Calculated properties

CoPt2Te6 (C2/m) was studied in r²SCAN+rVV10, where its cobalt 3d density of states at the Fermi energy per eV per cobalt atom equals 0.29, its platinum 5d density of states at the Fermi energy per eV per platinum atom equals 0.078, its tellurium 5s density of states at the Fermi energy per eV per tellurium atom equals 0.004 and its tellurium 5p density of states at the Fermi energy per eV per tellurium atom equals 0.39.

Within HSE, FrRa₂Ni₂F₉ (R3m) is found to have a calculated electronic band gap of 6.3 eV.

Within r²SCAN, Li6Zr6HCl18 (P1) is found to have an elastic modulus c24 of -0.7 GPa, an elastic modulus c25 of 3.2 GPa, an elastic modulus c26 of -0.8 GPa, an elastic modulus c34 of 0.5 GPa, an elastic modulus c35 of -3.2 GPa and an elastic modulus c36 of 0.5 GPa.

Within r²SCAN+U, FeCrO4F (C2/c) is found to have an elastic modulus c11 of 176 GPa, an elastic modulus c12 of 24.7 GPa, an elastic modulus c13 of 61.3 GPa, an elastic modulus c22 of 36.1 GPa, an elastic modulus c23 of 6.6 GPa and an elastic modulus c33 of 127 GPa.

Mn2Pd5Zn (Pbam) was studied in r²SCAN, where its ρλ figure of merit along the worst transport axis equals 19.5 ×10⁻¹⁶ Ω m² and its current spin polarisation P equals 30 %.

CdBeS₂ (I4̄2d) was studied in r²SCAN, where its principal component of the electric field gradient at the cadmium site equals 6.40 ×10²¹ V/m², its (Vxx − Vyy)/Vzz at the Cd site equals 0.00, its principal component of the electric field gradient at the beryllium site equals -0.042 ×10²¹ V/m², its (Vxx − Vyy)/Vzz at the Be site equals 0.00, its magnitude of CQ(Be) equals 0.054 MHz and its maximum beryllium nuclear quadrupole resonance (NQR) frequency equals 0.027 MHz.

Nb₂Ga (I4/mcm) was studied in r²SCAN, where its average interband ε₂ between 800 and 2500 nm equals 38.

Within r²SCAN, Li₃Ca₂OsO₆ (C2/m) is found to have a calculated lowest direct bandgap of 1.71 eV and a calculated fundamental gap including spin–orbit effects of 1.45 eV.

TiTa2P (Cmcm) was studied in r²SCAN, where its elastic shear modulus equals 95.3 GPa, its Young's modulus equals 246 GPa, its Poisson's ratio equals 0.29, its density ρ equals 11.3 g/cm^3, its bulk modulus of elasticity equals 196 GPa and its universal anisotropy index (5G_V/GR + KV/KR − 6) equals 0.27.

InTi5S8 (C2/m) was studied in r²SCAN, where its principal component of the electric field gradient at the indium site equals -2.95 ×10²¹ V/m², its (Vxx − Vyy)/Vzz at the In site equals 0.74, its magnitude of CQ(In) equals 55.1 MHz and its maximum indium nuclear quadrupole resonance (NQR) frequency equals 8.77 MHz.

Ba2Ga7Si (P-4m2) was studied in r²SCAN, where its wavelength of the reflectance dip equals 520 nm and its reflectance R(λ_dip) equals 58 %.

Within r²SCAN, Rh₆PdPt (P4/mmm) is found to have a formation enthalpy of 0.0 eV per atom.

Zr₃Ru₂Ga₄ (C2/m) was studied in r²SCAN, where its number of 4p electrons per gallium atom in filled states equals 2.3 and its DOS-weighted average of E − EF over occupied Ga 4p states equals -2.88 eV.

Within r²SCAN, LaMg₆Zn₂ (P4/mmm) is found to have a calculated electronic band gap of 0.0 eV.

K₂MnNp₂Se₆ (C2/m) was studied in r²SCAN+rVV10, where its Mn-projected spin moment magnitude from a calculation with spin-orbit coupling equals 4.44 Bohr magnetons and its Np-projected spin moment magnitude from a calculation with spin-orbit coupling equals 2.87 Bohr magnetons.

Within r²SCAN+rVV10, C₉H₁₇NO₄ (P2₁) is found to have an effective mass of electrons of 2.10 m₀.